1. Hf2NbBi (P4/mmm), at the lattice parameters of Hf2NbSb: PET-OMat-S (machine-learned potential) lowest optical phonon frequency at Γ (imaginary shown as negative) 96.98 1/cm
2. CsLi2RhCl6 (R-3): r2SCAN static k value 6
3. PdPtGe (F-43m): RPA@r²SCAN formation energy from the elements -0.4 eV per atom
4. Ti2Sn (I4/mmm), on the lattice of Hf2Sn: HSE06 lowest optical phonon frequency at Γ (imaginary shown as negative) 120.1 1/cm